Simulation summary

[r2SCAN+rVV10] TiGa3(101) [I4/mmm]/SnO2(101) [P4_2/mnm] stack: d_min (film–substrate) = 1.82 Å, interface dipole = -1.07 eV
[r2SCAN+rVV10] ZrAl3(101) [I4/mmm]/AlInP2(112) [P-4m2] [zincblende (110)] stack, fit 3: d_min (film–substrate) = 2.47 Å, interface dipole = -0.422 eV
[r2SCAN+rVV10] Nb4N5(100) [I4/m]/Ag3PS4(100) [Pmn2_1] stack: d_min (film–substrate) = 2.39 Å, interface dipole = -2.14 eV
[r2SCAN+rVV10] MnIr(112) [P4/mmm]/MnTiO3(10-14) [R-3] stack: d_min (film–substrate) = 1.84 Å, interface dipole = -0.0636 eV
[r2SCAN+rVV10] Fe2B(001) [I4/mcm]/HfO2(001) [P4_2/nmc] stack: d_min (film–substrate) = 1.41 Å, interface dipole = 0.821 eV
[r2SCAN+rVV10] ScPd3(111) [Pm-3m]/HfO2(111) [Fm-3m] stack: d_min (film–substrate) = 2.00 Å, interface dipole = 0.536 eV
[r2SCAN+rVV10] TaRu(101) [P4/mmm]/CeO2(110) [Fm-3m] stack: d_min (film–substrate) = 2.03 Å, interface dipole = 1.35 eV
[r2SCAN+rVV10] ScSe(100) [Fm-3m]/SiO2(001) [I-42d] stack: d_min (film–substrate) = 1.87 Å, interface dipole = -3.57 eV
[r2SCAN+rVV10] Rh(110) [Fm-3m]/InBr(110) [Cmcm] stack: d_min (film–substrate) = 2.57 Å, interface dipole = -0.125 eV
[r2SCAN+rVV10] Ag(110) [Fm-3m]/Bi12SiO20(110) [I23] stack: d_min (film–substrate) = 2.27 Å, interface dipole = 0.673 eV
[r2SCAN+rVV10] I4/mcm Ir3Si(101) on Pnma GdAlO3(110): d_min (film–substrate) = 1.72 Å, interface dipole = 1.29 eV
[r2SCAN+rVV10] Ni2B(101) [I4/mcm]/ZnO(10-10) [P6_3mc] stack: d_min (film–substrate) = 1.36 Å, interface dipole = 0.238 eV